Simulation summary

MgCl2 [#51] by rev-vdW-DF2 → m_e* 0.38 m_e
ordered AgCl0.6Br0.4 [#71] by SevenNet-0 (machine-learned potential) → cell volume per atom 23.4 A^3/atom
Rb2SnBr2I4 [#44] by RPBE → calculated energy band gap 0.51 eV
ordered MoS1.5Se0.5 [#31] by PBE+D3(BJ) → a-axis length 3.179 Å, b-axis length 12.29 Å, c 5.501 Å
Ba2ScTaS6 [R-3], (11-20) surface, 7.1 Å film by DFT-HSE06 → calculated direct gap E_g,dir 2.370 eV
Li2CuW2O8 [#2] by PBE+U → total magnetic moment per atom 0.08 μB per atom
LuScB2S6 [#148], Pb_Lu center, 1 of 4 replaced by DFT-r2SCAN → a-axis length 6.057 Å, c 19.23 Å, ⟨d_NN⟩ (dopant site, 6-fold coordination) 2.819 Å, per-atom volume change ΔV/V_0 1.359 %
orthorhombic PtSi(100) surface [#62], 5.6-Å-thick slab by DFT-PBEsol → surface energy σ 1.73 J/m²